GaIn2As2Sb in I-4m2, No. 119 was studied in DFT (PBEsol), where its energy of formation equals -0.14 eV/atom.
Hf3S2Se2Te2 in P3m1, No. 156 was studied in rVV10, where its energy of formation equals -1.23 eV/atom.